Crystal & Space group & System & Functional & Result \\
\hline
HfMnRh$_{4}$Zn$_{2}$ & P4/mmm & - & DFT (r2SCAN) & ρ × λ (worst axis) 21.4 ×10⁻¹⁶ Ω m² \\
ZnMnSiO$_{4}$ & Cmcm & - & r2SCAN+U & V$_{zz}$ at the Zn nucleus -8.24 ×10²¹ V/m²; quadrupole asymmetry parameter for zinc 0.86; modulus of the zinc nuclear quadrupole coupling e²Qq/h 24.3 MHz; highest Zn NQR frequency 6.58 MHz; V$_{zz}$ at the Mn nucleus 2.35 ×10²¹ V/m²; quadrupole asymmetry parameter for manganese 0.51 \\
Rb$_{4}$NaCuO$_{2}$Se & P4/mmm & - & r2SCAN+rVV10 & in-plane electron effective mass m*$_{ab}$ 0.63 m_0; effective mass of electrons along the crystallographic c axis 0.41 m_0 \\
SrIr$_{2}$In$_{5}$ & Immm & - & DFT (r2SCAN) & calculated bandgap energy 0.00 eV \\
CaY5 & Cm & - & DFT (r2SCAN) & partial DOS of Ca 3d states at E$_{F}$ per eV and Ca atom 0.37; partial DOS of Y 4d states at E$_{F}$ per eV and Y atom 0.82 \\
FeZn & P4/mmm & - & DFT (r2SCAN) & iron site moment 2.73 Bohr magnetons; zinc site moment -0.08 Bohr magnetons \\
TaTe3 & Cmcm & - & hybrid DFT (HSE06) & calculated bandgap energy 0.00 eV \\
In2Bi & Cmcm & - & r2SCAN+rVV10 & spectral position of the reflectivity minimum 630 nm; reflectance at the dip 73 % \\
Mn$_{3}$Bi$_{2}$Se$_{2}$ & C2/m & - & DFT (r2SCAN) & average Bader charge of Mn 0.79 e; average Bader charge of Bi -0.33 e; average Bader charge of Se -0.86 e \\
K$_{2}$LiGaSb$_{2}$ & Ibam & 121Sb Mössbauer spectrum & r2SCAN+rVV10 & isomeric shift of Sb referred to InSb 0.78 mm/s; nuclear quadrupole coupling constant of antimony 9.88 mm/s; V$_{zz}$ at the Sb nucleus -22.5 ×10²¹ V/m²; quadrupole asymmetry parameter for antimony 0.15 \\
K$_{3}$Li$_{2}$GaF$_{9}$ & P$\bar{3}$m1 & - & DFT (r2SCAN) & net magnetization 0.07 μ_B/atom \\
Ba$_{2}$TiSe$_{5}$ & P2$_{1}$/c & - & DFT (r2SCAN) & E$_{g}$ (r2SCAN, no SOC) 1.71 eV \\